Simulation summary

tetragonal Al4CO4 in #82 / r2SCAN, averaged at 300 K / avg. mh*: 5.41 m₀
hexagonal Zr5Pb3Se in #193 / DFT-PBEsol / ρ(300 K) for 8 nm × 8 nm wire: 49.8 micro-ohm cm